formula & case & theory & remark & C_Q(⁷¹Ga) [MHz] \\
\hline
glassy InGaZnO4 & Ga atom (bonded to 4 O; 4.00 Å from the defect) at an O vacancy (charge +2; the missing O was bonded to 3 In and 1 Zn; nearest metals Zn at 1.7 Å, In at 2.2 Å, In at 2.3 Å, Ga at 3.1 Å and Ga at 3.3 Å) & LAK on r²SCAN geometries & such values missed their lab check; a learned potential made the glass; includes a lasting rearrangement of the glass & 22.9 \\